crystal; symmetry; method; density of states within about 0.4 eV of the Fermi level [states/eV per atom]
YPt4GaAl2; R-3m, No. 166; HSE; 0.179